Simulation summary

| Formula | Symmetry | Method | Remark | Cell volume per atom [Å3/atom] |
|---|---|---|---|---|
| Nb2Ta2Se3S3 | Pm | PET-OMat-S (machine-learned potential) | - | 19.6 |
| In8Pt3PdZr4 | I4/mmm | PET-OMat-S (machine-learned potential) | - | 20.1 |
| Ni2Fe3Mn2 | C2/m | MEAM (force field) | not the ground state | 11.8 |
| GaPtPd5La2 | Cm | r2SCAN meta-GGA | - | 19.1 |